Crystal	Symmetry	System	Theory	Maximum distance from N to its first-shell neighbors [Å]	Average lateral strain [%]
La2Ni4Sb2CN	C2/m	-1.5% uniaxial strain along [010]	r²SCAN	1.921	0.525